[r²SCAN+rVV10] Cs2LuP2S7 in C2: formation enthalpy = -1.22 eV atom⁻¹
[r2SCAN meta-GGA] Mg2Hf3Pt3 in P6_3/mcm: formation enthalpy = -0.95 eV atom⁻¹
[r2SCAN meta-GGA] RbHoP4O12 in P2_1/c: formation enthalpy = -2.68 eV atom⁻¹
[r²SCAN+rVV10] Ba4AsSe2 in Cmcm: formation enthalpy = -1.79 eV atom⁻¹
[r2SCAN meta-GGA] ScTiCu4GaAl in P4/mmm: formation enthalpy = -0.37 eV atom⁻¹
[r2SCAN meta-GGA] Fe2RhPt6 in C2/m: formation enthalpy = -0.22 eV atom⁻¹
[r2SCAN meta-GGA] Ba3CaZn3 in Cmcm: formation enthalpy = -0.12 eV atom⁻¹
[r2SCAN meta-GGA] AgPdSe3 in C2/m: formation enthalpy = -0.18 eV atom⁻¹